DFT results

* scandium aluminum oxide ScAl₃O₆ (Cm, no. 8): GGA-PBE atomic volume 9.9 A^3/atom
* sinoite (disilicon dinitride oxide), +2.4% [010] uniaxial strain, lateral dimensions fixed: GGA-PBE static εr 6.3 [experiment: Si2N2O (Cmc21): static permittivity = 6.1 (ceramic, sintered with lithium oxide additive)]
* SiSn (Imm2, no. 44): MACE-MPA-0 (machine-learned potential) atomic volume 28.9 A^3/atom
* bismuth oxyiodide, nanosheet, uniaxially strained by +2% along a shortest lattice vector: PBE0@PBE ionisation energy 7.17 eV